hydroxylated β-Ga2O3(010) at a terminal OH coverage of 5.8 nm⁻² and a bridging OH coverage of 5.8 nm⁻², F atom (in F6Mo; bonded to Mo, and to Ga of the surface; accepting an H bond from O; one of 2 alike) of reacted MoF6 (split into F5MoO (with O from the slab, on Ga) and F (on Ga)), areal coverage of 0.73 per square nanometer / r2SCAN ΔSCF on r2SCAN+rVV10 geometries (remark: its lab check passed, but had no case like this; other products may be lower) / F 1s binding energy (referenced to the vacuum level of the adsorbate-free surface, calibrated to one measured line) 689.69 eV
amorphous In-Ga-Zn-O (In:Ga:Zn = 1:3:2), O atom (bonded to 2 Ga and 2 Zn; to 1 In, 2 Ga and 1 Zn without the defect; 3.08 Å from the defect) at interstitial H (charge -1; as H on metal; nearest metals In at 1.8 Å, In at 2.3 Å, Ga at 2.4 Å, Ga at 2.7 Å and Ga at 3.1 Å) / LAK on r2SCAN geometries (remark: such values missed their lab check; a learned potential made the glass; usually not the lowest form at this charge; includes a lasting rearrangement of the glass) / ¹⁷O quadrupolar coupling constant C_Q -3.30 MHz
α-cristobalite SiO2(101) surface with 4.9 single silanol groups per nm², O atom (in ClOV; bonded to V; accepting an H bond from O) of the adsorbed product of the step O-VOCl2* + H → O-VOCl* + HCl (earlier: VOCl3 binds at O-H and loses Cl as HCl), areal coverage of 0.61 per square nanometer / r2SCAN ΔSCF on r2SCAN+rVV10 geometries (remark: its lab check passed, but had no case like this; the product may have lower forms) / O 1s binding energy (referenced to the vacuum level of the adsorbate-free surface, calibrated to one measured line) 536.78 eV / ΔBE(O 1s) vs. the substrate peak -1.19 eV / initial-state contribution to the O 1s core-level shift relative to the substrate peak 0.03 eV / O 1s final-state shift vs. the substrate line -1.22 eV
CuAl2 (I4/mcm), unsupported (100) film with a thickness of 0.8 nm, made, [010] transport at 300 K, 8-atomic-layer slab with two Al-terminated surfaces, each cleaved 1.09 Å above the underlying Al layer, top side carrying an ordered O adlayer of 3.5 × 10¹⁴ atoms/cm² / RPBE on rescaled r2SCAN geometries (remark: not checked against measurements; partly reconstructed from the ideal cut) / ballistic electrical conductance per unit width with a rigid -0.2 eV shift of the Fermi level 5.80 G₀/nm / ballistic electrical conductance per unit width with a rigid -0.1 eV shift of the Fermi level 5.32 G₀/nm / ballistic electrical conductance per unit width with a rigid +0.1 eV shift of the Fermi level 5.64 G₀/nm / ballistic electrical conductance per unit width with a rigid +0.2 eV shift of the Fermi level 5.55 G₀/nm
bare Ge(100), with buckled dimers (p(2×2)), surface Ge atom (bonded to 3 Ge, and to S of the adsorbate; 0.6 Å below the adsorbate-free surface's top heavy atom) beside intact adsorbed BuSH, coverage 0.78 per nm² / r2SCAN on r2SCAN+rVV10 geometries / net Bader charge of the germanium atom in the ground state 0.14 e / Bader charge on Ge in the core-hole state, including the charge of the hole -0.09 e
Mo3Al (Pm-3n), Cr3Si structure, under uniaxial tensile stress along [100] / RPBE / true axial stress σt under 1% tensile strain 3.47 GPa / true axial stress σt under 2.5% tensile strain 8.26 GPa / true axial stress σt under 5% tensile strain 15.3 GPa / true axial stress σt under 7.5% tensile strain 21.1 GPa / true axial stress σt under 10% tensile strain 25.9 GPa / true axial stress σt under 12.5% tensile strain 29.7 GPa
a 2-atom Mg cluster on bare GaAs(110), unreacted with the surface / rev-vdW-DF2 (remark: the same calculation in r2SCAN+rVV10 missed its lab check) / energy of the non-flat (heaped or upright) geometry referenced to the flat-lying geometry 0.57 eV
unpassivated (110) face of rutile-structured GeO2, ordered monolayer of the thiol C10H5F17S (R-SH → RS* + H*, R = 1H,1H,2H,2H-perfluorodecyl, H* on a surface anion), surface density 2.8 molecules per nm², 1 in each cell / r2SCAN+rVV10 on rev-vdW-DF2 geometries (remark: not checked against measurements; sensitive to the slab's thickness) / grafting energy per molecule from the vapour onto the ungrafted surface (favourable when negative) -2.45 eV
hydroxylated m-ZrO2(-111) at a bridging OH coverage of 4.5 nm⁻², F atom (bonded to C, and to Zr of the surface) of intact adsorbed octafluorocyclobutane, areal coverage of 0.75 per square nanometer / PBEsol ΔSCF on r2SCAN+rVV10 geometries (remark: its lab check passed, but had no case like this) / F 1s binding energy (referenced to the vacuum level of the adsorbate-free surface, calibrated to one measured line) 693.81 eV
solid CuTi2(OiPr)9Cl, molecular crystal, space group P-1, 2 formula units per primitive cell / rev-vdW-DF2 / mean Cu–Cl bond distance 2.197 Å / mean Ti–O bond distance 1.992 Å / mean Cu–O bond distance 2.111 Å / mean bridged Cu-Ti distance 2.986 Å / mean bridged Ti···Ti interatomic distance 3.060 Å / shortest non-bonded C...H distance between molecules 2.80 Å
4H-SiC (P63mc), nearest-neighbor Mg_{Si}–Mg_{Si} pair, most stable configuration of each charge state / DD-r2SCAN (remark: the spin is unsure; not checked against measurements) / lowest eigenvalue of the elastic dipole tensor in charge state -1, with the Fermi level at the VBM (positive for lattice expansion) 18.0 eV / elastic dipole tensor, middle principal component, q = -1, EF at VBM, positive if the defect expands the lattice 21.9 eV / elastic dipole tensor, max. principal value (q = -1, EF at VBM, > 0 for expansion) 27.0 eV
the aqueous cleavage of the Si-O bond of SiF3-OGa(OH)2(H2O) (a cluster model of a silicate of Ga) by water (helped by H3PO4), 3 further explicit waters, etchant at 1 mol/L, associative path / r2SCAN-D4/SMD//B3LYP-D4 (remark: this method missed its lab check; the change with temperature is unreliable; the vibrations don't confirm a saddle; the metal has fewer neighbors than in many solids, so may react far more easily than its film; the metal may hold too few waters; forms with a further bridge, which can be much lower, were left out) / log10 of the pseudo-first-order Eyring rate constant per bond in s⁻¹ at 80 °C and 1 mol/L etchant 7.5 / log10 of the pseudo-first-order Eyring rate constant per bond in s⁻¹ at 160 °C and 1 mol/L etchant 8.6
Ti vacancy in a stack of amorphous ZrO2 between TiN(001) electrodes with 5.2 more O per nm², outermost electrode layer at interface 1, site coordinated by 5 N + 1 O, 8.6×10¹³ cm⁻² / GGA-PBEsol (remark: one site in one model; includes another atom's leaving its site; includes a wider rearrangement of the stack; another form of the defect shifts it differently; only its sign was checked against measurements) / shift in electron barrier height (positive if the EWF increases) 0.02 eV
rutile TiO2 with 1 Gd for Ti and 1 Ta for Ti in 16 formula units, lowest arrangement found, stress-free, space group Cm, the ideal rutile cell's axes a ≤ b / LDA (remark: not checked against measurements; the rutile cell can't hold a distortion that may lower it) / unit-cell dimension a 4.584 Å / unit-cell dimension b 4.584 Å / length of lattice vector c 2.969 Å / V per formula unit 31.19 Å^3 / greatest deviation of any interaxial angle from 90° 0.4 °
c-In2O3, nearest-neighbor V_{In}–Hf_{In} pair, charge -1, spin 1/2, on the In site with 6 O at a mean 2.18 Å and the In site with 6 O at a mean 2.19 Å, about C1 symmetry, nucleus: Hf with 6 O at 1.97 to 2.24 Å, part of the defect, 5.39 Å from the atom with the most spin / PBEsol on HSE06 geometries (remark: this charge is never the stable one; the isotropic part lacks core polarization) / ¹⁷⁷Hf isotropic hyperfine parameter a_iso -0.35 MHz / ¹⁷⁷Hf anisotropic hyperfine parameter b (A∥ = a + 2b) 0.01 MHz
Ni2Si (Pnma), La diffusion by exchange with a vacancy, substitutional on the Ni site, paired with a Ni vacancy, b < a < c setting / RPBE on r2SCAN geometries (remark: the same calculation in r2SCAN missed its lab check; the whole cell distorts, so it may depend on the cell's size) / Q at fixed vacancy concentration 0.62 eV